Calculated properties

- La3Au3Zn8 in C2/m: DFT (r2SCAN) DOS at EF with SOC 0.47 per eV per atom
- Ba2GaSn3 in Cm: DFT (r2SCAN) DOS at EF with SOC 0.43 per eV per atom